DFT results

## Zn₄Ni₄Co₄ZrHf₃ in #215
MS-B86bl results
remark: doubtful: it includes the strain energy of another functional's geometry
energy relative to the composition-weighted average of ZrCoNiZn and HfCoNiZn in their F4̄3m forms: 0.547 meV/atom